DFT results

C on N's site next to Li on Ga's site in wurtzite GaN [P63mc] was studied in HSE06 (remark: C_N–Li_Ga can rearrange into a lower defect), where its ε(+/2−) − E$_v$ equals 1.45 eV and its E$_c$ − ε(+/2−) equals 1.75 eV.
Within r2SCAN, a random solid solution of Au(Al$_{0.738}$In$_{0.262}$)$_2$ [Fm$\bar{3}$m, No. 225] is found to have a ΔH$_f$ of -0.39 eV per atom.